{"formula": "Mn2PaF11", "sg": "C2/c", "xc": "r²SCAN+U", "number of electrons in occupied 2p states per F atom": 5.5, "band center ε_2p − E_VBM of occupied F states [eV]": -3.20}
{"formula": "C11H13N3O3", "sg": "P-1, triclinic", "xc": "r²SCAN+rVV10", "number of electrons in occupied 2p states per C atom": 2.8, "band center ε_2p − E_VBM of occupied C states [eV]": -4.36, "number of electrons in occupied 1s states per H atom": 0.6, "band center ε_1s − E_VBM of occupied H states [eV]": -5.17, "number of electrons in occupied 2p states per O atom": 4.8, "band center ε_2p − E_VBM of occupied O states [eV]": -3.52}
{"formula": "LiInSiO4", "sg": "Pnma, orthorhombic", "xc": "r2SCAN", "number of electrons in occupied 5s states per In atom": 0.5, "band center ε_5s − E_VBM of occupied In states [eV]": -5.13, "number of electrons in occupied 5p states per In atom": 0.7, "band center ε_5p − E_VBM of occupied In states [eV]": -3.41, "number of electrons in occupied 3p states per Si atom": 0.9, "band center ε_3p − E_VBM of occupied Si states [eV]": -3.65}
{"formula": "Hf2Zr3TaN6", "sg": "C2/m, monoclinic", "xc": "r2SCAN", "number of electrons in occupied 2p states per N atom": 4.1, "N 2p-band center vs. EF (occupied states) [eV]": -5.81}
{"formula": "La4Al5Br2", "sg": "Cmmm", "xc": "r2SCAN", "number of electrons in occupied 5d states per La atom": 2.1, "La 5d-band center vs. EF (occupied states) [eV]": -1.91, "number of electrons in occupied 4f states per La atom": 0.1, "La 4f-band center vs. EF (occupied states) [eV]": -1.77, "number of electrons in occupied 3p states per Al atom": 2.2, "Al 3p-band center vs. EF (occupied states) [eV]": -2.02}
{"formula": "In3TeSe3", "sg": "R-3, rhombohedral", "xc": "r²SCAN+rVV10", "number of electrons in occupied 5s states per In atom": 1.2, "In 5s-band center vs. EF (occupied states) [eV]": -6.10, "number of electrons in occupied 5p states per In atom": 1.6, "number of electrons in occupied 5s states per Te atom": 1.7, "Te 5s-band center vs. EF (occupied states) [eV]": -11.77, "number of electrons in occupied 5p states per Te atom": 4.2}
{"formula": "Na2YIO6", "sg": "P21/c, monoclinic", "xc": "r2SCAN", "number of electrons in occupied 4d states per Y atom": 1.2, "band center ε_4d − E_VBM of occupied Y states [eV]": -2.79, "number of electrons in occupied 5p states per I atom": 1.4, "band center ε_5p − E_VBM of occupied I states [eV]": -5.76, "number of electrons in occupied 2p states per O atom": 5.0, "band center ε_2p − E_VBM of occupied O states [eV]": -1.89}
{"formula": "Rb2KIrF6", "sg": "C2/m, monoclinic", "xc": "r2SCAN", "number of electrons in occupied 2p states per F atom": 5.7, "band center ε_2p − E_VBM of occupied F states [eV]": -4.85}
{"formula": "ScRhCuSn", "sg": "F-43m, cubic", "xc": "r2SCAN", "number of electrons in occupied 3d states per Sc atom": 1.9, "Sc 3d-band center vs. EF (occupied states) [eV]": -2.41, "number of electrons in occupied 4d states per Rh atom": 8.5, "Rh 4d-band center vs. EF (occupied states) [eV]": -2.52, "number of electrons in occupied 3d states per Cu atom": 9.7, "Cu 3d-band center vs. EF (occupied states) [eV]": -3.45}
{"formula": "Mg4Ag3Ga5", "sg": "P-1, triclinic", "xc": "r2SCAN", "number of electrons in occupied 4d states per Ag atom": 9.8, "Ag 4d-band center vs. EF (occupied states) [eV]": -5.52, "number of electrons in occupied 4s states per Ga atom": 1.4, "Ga 4s-band center vs. EF (occupied states) [eV]": -6.27, "number of electrons in occupied 4p states per Ga atom": 2.7, "Ga 4p-band center vs. EF (occupied states) [eV]": -3.30}
{"formula": "La5Zn2Sn", "sg": "I4/mcm", "xc": "r2SCAN", "number of electrons in occupied 5s states per Sn atom": 1.4, "Sn 5s-band center vs. EF (occupied states) [eV]": -6.98, "number of electrons in occupied 5p states per Sn atom": 3.0, "Sn 5p-band center vs. EF (occupied states) [eV]": -1.65}
{"formula": "Li3Pr2(BO3)3", "sg": "P21/c, monoclinic", "xc": "r2SCAN", "number of electrons in occupied 5d states per Pr atom": 1.1, "band center ε_5d − E_VBM of occupied Pr states [eV]": -2.96, "number of electrons in occupied 2p states per B atom": 1.0, "band center ε_2p − E_VBM of occupied B states [eV]": -4.25, "number of electrons in occupied 2p states per O atom": 5.0, "band center ε_2p − E_VBM of occupied O states [eV]": -2.49}
{"formula": "Li11GeAs5", "sg": "Cm, monoclinic", "xc": "r2SCAN", "number of electrons in occupied 4s states per Ge atom": 1.4, "Ge 4s-band center vs. EF (occupied states) [eV]": -9.24, "number of electrons in occupied 4p states per Ge atom": 2.4, "number of electrons in occupied 4s states per As atom": 1.7, "As 4s-band center vs. EF (occupied states) [eV]": -10.18, "number of electrons in occupied 4p states per As atom": 4.6}
{"formula": "YPtSi", "sg": "P-6m2", "xc": "r2SCAN", "number of electrons in occupied 4d states per Y atom": 1.9, "Y 4d-band center vs. EF (occupied states) [eV]": -2.77, "number of electrons in occupied 5d states per Pt atom": 9.0, "Pt 5d-band center vs. EF (occupied states) [eV]": -3.93, "number of electrons in occupied 3p states per Si atom": 3.1, "Si 3p-band center vs. EF (occupied states) [eV]": -3.10}
{"formula": "Sc3MgO", "sg": "Cm", "xc": "r2SCAN", "number of electrons in occupied 3d states per Sc atom": 1.8, "Sc 3d-band center vs. EF (occupied states) [eV]": -1.35, "number of electrons in occupied 2p states per O atom": 5.0, "O 2p-band center vs. EF (occupied states) [eV]": -6.24}
{"formula": "Ti12CuGa3", "sg": "P4/mmm, tetragonal", "xc": "r2SCAN", "number of electrons in occupied 3d states per Ti atom": 3.0, "Ti 3d-band center vs. EF (occupied states) [eV]": -1.27, "number of electrons in occupied 3d states per Cu atom": 9.6, "Cu 3d-band center vs. EF (occupied states) [eV]": -3.22, "number of electrons in occupied 4s states per Ga atom": 1.2, "Ga 4s-band center vs. EF (occupied states) [eV]": -7.04}